Computed values

At the r2SCAN+rVV10 level, the band of the rock of CH3 bonded to Mo and Si (the lower in wavenumber of 2 such; 3 modes per cell) at the reacting site before the step F* + SiMe3* → SiMe3F (earlier: SiMe3F dissociates at its bond to F) on bare Mo(110) (1.1 nm² cell) shows an assigned motion's contribution to the vibrational band of 80 %.